Calculated properties

monoclinic HfO₂ (#14), interstitial Ta (Taᵢ), net spin 1 μB at charge 0 and 0 μB at charge -1
functional: r2SCAN
remark: the host also self-traps holes; such values missed their lab check
luminescence band width at 0 K for capture of a hole by the defect with charge -1: 0.42 eV

the aqueous cleavage of the Si-Ge bond of Si(GeH3)(OH)2-GeH3 (a cluster model of SiGe) by F⁻ with NH4⁺, 3 further explicit waters, etchant at 1 mol/L, its parts already together, associative path
functional: ωB97M-V/SMD//B3LYP-D4
remark: this method missed its lab check
relative electronic energy of the pre-reactive complex (separated reactants set to zero): -55.0 kJ/mol
electronic energy of transition state 1 (silicon–fluorine bond formation) referenced to the infinitely separated reactants: -33.3 kJ/mol
electronic energy of the first intermediate (adduct) relative to the separated reactants: -50.2 kJ/mol
second-step (Si–Ge bond scission) transition-state electronic energy relative to the reactants at infinite separation: -38.8 kJ/mol
E_elec rel. to isolated reactants (2nd intermediate, bond broken, new group on centre): -51.4 kJ/mol
TS3 electronic energy (H transfer, vs. free reactants): -33.0 kJ/mol

the gas-phase reaction TeEt2 + NH3 → TeEt(NH2) + C2H6
functional: ωB97M-V//PBE0-D3(BJ)
remark: not checked against measurements
reaction enthalpy at 298 K: 17.6 kJ/mol
G(products) − G(reactants) at 298 K and 1 bar: 15 kJ/mol
G(products) − G(reactants) at 500 K and 1 bar: 12 kJ/mol
G(products) − G(reactants) at 700 K and 1 bar: 10 kJ/mol

SiFI₃ adsorbed on the (110) facet of Mo₃Si with Si as the terminating layer
functional: rev-vdW-DF2
remark: this method missed its lab check on binding energies; some starts fell apart, so it may be short-lived
harmonic-oscillator adsorption free energy at 10 Pa, 200 °C: -1.00 eV
harmonic-oscillator adsorption free energy at 10 Pa, 300 °C: -0.73 eV
harmonic-oscillator adsorption free energy at 10 Pa, 400 °C: -0.46 eV

p(2×1)-O/Mo(110) (0.5 ML, threefold hollow), C atom (bonded to 3 H and In; C-In 2.22 Å) of intact adsorbed InMe3, coverage 0.89 per nm²
functional: PBEsol ΔSCF on r2SCAN+rVV10 geometries
remark: its lab check passed, but had no case like this; at best metastable, as a reacted form is lower
EB(C 1s) (EF = 0, calibrated to one experimental line): 282.75 eV

β-phase Si₃N₄ (101̄0) surface functionalized with NH₂ at 4.5 groups/nm² and NH at 4.5 groups/nm², etch step (*N)3Si(NH2) + HF(g) → (*N)2SiF(NH2) + *NH (HF breaking the Si-N back bond, with a neighbouring group of the surface as the proton's relay), 1.32 nm² cell
functional: HSE06-D3(BJ)//r2SCAN+rVV10 with a ωB97M-V cluster correction
remark: not checked against measurements
reactant adsorption energy (negative if bound): -0.76 eV
E_rxn (product minus isolated reactants): -0.38 eV

epitaxial Au strained to the in-plane lattice of Zn(0001)
functional: RPBE
remark: the same calculation in r2SCAN+rVV10 missed its lab check on wetting; the program warned about an electronic state; a layer relaxed to another structure in this method
ΔE per atom for adding monolayer 3 from unstrained bulk metal: 0.19 eV

4H-SiC (#186), interstitial Fe (Feᵢ), 4H polytype, charge -2, no free-carrier scattering, 1e20 defects/cm³
functional: r2SCAN + T-matrix and Boltzmann transport
remark: this method missed its lab check on dopants that give free carriers; the defect's scattering is probably a little low
κL (⊥ c, 300 K): 203 W/(m·K)
c-axis lattice thermal conductivity κL at 300 K: 178 W/(m·K)